three-step thermal Mo ALD on Mo(110) (molybdocene dihydride, then O2, then H2), doses: 10 Pa for 2 s then 100 Pa for 10 s then 100 Pa for 10 s, with 5 s purges; a mean-field microkinetic model on RPBE//rev-vdW-DF2 (worse than guessing on published processes) (remark: this model missed its lab check; the model has no sink for the precursor's carbon, so any that stays limits growth; no sign that the precursor is stable; saturation is unsure, as dense layers rebuild the surface); high-temperature end of the ALD window for a scan from 50 to 400 °C: 400 °C
bond scission in cyclo[C(CH(CH3)2)CH2CH2CH(CH3)CH2CH2]* that forms cyclo[C(CH(CH3)2)CH2CH2CH(CH3)CH2CH]* and an adatom of H on Ru(10-15); rev-vdW-DF2 (remark: not checked against measurements); reaction energy relative to isolated adsorbed species, without coadsorbate interactions: -0.71 eV
clean surface of InGaZnO4 in the amorphous phase, Cl atom (in CH3AlCl; bonded to Al) of reacted AlMe2Cl (split into CH3AlCl (on O) and CH3 (on O)), coverage 0.86 per nm²; r2SCAN+rVV10 (remark: one small patch, and a learned potential made the glass; other products may be lower); bonded Cl–Al distance: 2.20 Å; height along the surface normal, measured from the adsorbate-free slab's topmost heavy atom: -0.7 Å
one Sn atom on free-standing graphene with a six-atom hole (one ring) whose 6 rim atoms each carry one F; rev-vdW-DF2 on r2SCAN+rVV10 geometries (remark: the same calculation in r2SCAN+rVV10 missed its lab check; the highest hop lies on one face, not in the crossing); energy at the top of the pass-through barrier, relative to the atom far from the sheet: -0.05 eV; energy of the penetration transition state referenced to the adatom on the pristine sheet: 0.42 eV